First-principles data

* Zn2ScAsO6 (space group C2/c): DFT-r2SCAN electron m* at 18° relative to [10−1] 0.36 mₑ, me*[010] 0.38 mₑ, electron m* at 13° relative to [101] 0.42 mₑ
* CdBeTe2 (space group Pmc21): r2SCAN+rVV10 me*[010] 0.18 mₑ, electron effective mass along the a axis 0.55 mₑ, me* along c 0.80 mₑ
* PbMg3(CO3)4 (space group R32): DFT-r2SCAN in-plane electron effective mass m*ab 2.8 mₑ, me* along c 4.9 mₑ
* CeNpS3 (space group Pnma): DFT-r2SCAN me* along c 0.79 mₑ, me*[010] 0.80 mₑ, electron effective mass along the a axis 1.0 mₑ
* MgCd4Te5 (space group I-4m2): r2SCAN+rVV10 in-plane electron effective mass m*ab 0.12 mₑ, me* along c 0.13 mₑ
* Li3Ho3ZrS8 (space group R-3m): DFT-r2SCAN in-plane electron effective mass m*ab 0.56 mₑ, me* along c 1.1 mₑ
* Ac2HfP2N6 (space group R-3m): DFT-r2SCAN in-plane electron effective mass m*ab 1.0 mₑ, me* along c 0.42 mₑ
* NaPm(SO4)2 (space group P21/m): DFT-r2SCAN me*[010] 1.1 mₑ, electron mass 2° off the a-axis 6.1 mₑ
* CaAlNbO5 (space group C2/c): DFT-r2SCAN me* at 9° from c 0.61 mₑ, me* (9° from a*) 3.2 mₑ, me*[010] 5.3 mₑ
* CaAg2RuF8 (space group P2/m): DFT-r2SCAN me*[010] 46 mₑ
* Sc3BSe6 (space group Cmc21): DFT-r2SCAN electron effective mass along the a axis 0.42 mₑ, me*[010] 1.9 mₑ, me* along c 3.4 mₑ
* Na2Mn(CO3)(PO4) (space group P21/m): r2SCAN+U me*[010] 0.80 mₑ, me* at 7° from c 15 mₑ, me* (7° from a*) 19 mₑ